DFT results

| formula | symmetry | case | theory | remark | result |
|---|---|---|---|---|---|
| V2CuAl (10-1) surface | P2_1/m | outermost layer half a layer of Al, subsurface Cu and, on the other side, outermost layer half a layer of Al, subsurface V | r2SCAN | - | surface energy γ̄ (mean of top and bottom surfaces) 2.39 J/m^2; mean direction-averaged surface stress (tensile positive) 1.9 N/m |
| DyIrIn (11-21) surface | P-62m | outermost layer 2 Ir, subsurface 2 Dy | r2SCAN | - | workfunction 3.8 eV |
| ZrO2 | - | W interstitial migration, monoclinic, doubly positive | RPA+ on r2SCAN's orbitals | this method missed its lab check | barrier height for migration in the [1 0 1] direction 3.23 eV |
| monoclinic CaGe2O5 | - | N on the O site (N_O), Wyckoff position 8f (0.19, 0.44, 0.93), at the chemical potential limit most favorable to the defect | r2SCAN with HSE06 band edges | - | formation energy with the Fermi level at midgap 2.90 eV |
| alpha-Al2O3 | R-3c | Ga on Al's site next to a vacancy of O | r2SCAN | - | lowest energy found relative to the nearest-neighbour configuration for defects 3.22 Å apart in charge state +2 0.23 eV; lowest energy found relative to the nearest-neighbour configuration for defects 3.43 Å apart in charge state +2 0.23 eV; lowest energy found relative to the nearest-neighbour configuration for defects 3.56 Å apart in charge state +2 0.19 eV; lowest energy found relative to the nearest-neighbour configuration for defects 3.86 Å apart in charge state +2 0.10 eV; lowest energy found relative to the nearest-neighbour configuration for defects 4.16 Å apart in charge state +2 0.14 eV; lowest energy found relative to the nearest-neighbour configuration for defects 4.33 Å apart in charge state +2 0.15 eV |
| SrBi2O4 | C2/m | Ni on the Bi site (Ni_Bi), site multiplicity 4, Wyckoff letter i, coordinates 0.42, 0, 0.73 | r2SCAN+rVV10 with HSE06 band edges | further charges may be stable | unpaired electron count at charge +1 2; unpaired electron count at charge 0 1; unpaired electron count at charge -1 2; unpaired electron count at charge -2 1 |
| X2-Lu2SiO5 | C2/c | interstitial H, in the growth that favours it most | r2SCAN with HSE06 band edges | - | energy of formation for net charge +1 with the electron chemical potential at the VBM -1.97 eV; energy of formation for net charge -1 with the electron chemical potential at the VBM 6.07 eV |
| CdZnSe2 | R3m | missing Zn atom (V_Zn) | HSE06 | further charges may be stable | (+2/0) transition level above the valence band 0.28 eV; (+2/0) transition level below the conduction band 1.44 eV; (0/-1) acceptor level above the valence band 0.52 eV; (0/-1) acceptor level below the conduction band 1.20 eV; (-1/-2) double acceptor level above the valence band 0.56 eV; (-1/-2) double acceptor level below the conduction band 1.17 eV |
| BaTiO3 | C2221 | Ta on Ti's site, site 4a at 0.03 0 0 | HSE06 | further charges may be stable | (+1/0) donor level above the valence band 3.45 eV; (+1/0) donor level below the conduction band 0.15 eV |
| Sr3Zn3In | Cmcm | (100) surface, ending in Sr3Zn3In over Sr3Zn3In | r2SCAN | - | tensile surface stress τ averaged over in-plane directions 0.7 N/m |
| beta-Si3N4 | P6_3/m | B on the N site (B_N), Wyckoff 2c, x = 1/3, y = 2/3, z = 0.25 | HSE06 | - | 0–0 transition energy for hole capture starting from charge state -1 3.73 eV; dFC (hole capture, initial charge state -1) 1.09 eV; avg. phonon energy (h⁺ capture at q = -1) 71 meV; Huang–Rhys factor S (lower bound, hole capture, q = -1) 15.4; ΔEb (classical, nonradiative hole capture, q = -1) 1.60 eV; luminescence peak if a centre of charge -1 captures a hole radiatively 2.64 eV |
| Ag2InSbS4 (100) surface | Pmn2_1 | outermost layer Ag, subsurface S | r2SCAN+rVV10 | - | energy of filled surface states above the top of the valence band 0.27 eV; tensile surface stress τ averaged over in-plane directions -1.0 N/m |
| PrMoO4Br (001) surface | P-1 | outermost layer Br, subsurface O, from the bulk band edges | r2SCAN | 4f levels left out | E_vac − E_VBM 7.7 eV |
| AuCrS2 | R-3m | (01-12) surface, ending in S over AuCr | r2SCAN | - | on-site magnetic moment μ of the outermost Cr atoms 2.73 Bohr magnetons |
| La3CuSiSe7 | P6_3 | missing Se atom (V_Se), Wyck. 6c, x/a = 0.11, y/b = 0.58, z/c = 0.73 | DD-RSH-CAM | further charges may be stable | (+2/0) transition level above the valence band 1.18 eV; (+2/0) transition level below the conduction band 1.30 eV |
| FeCoB (111) surface | Fmmm | outermost layer Fe, subsurface B | r2SCAN | - | workfunction 4.4 eV |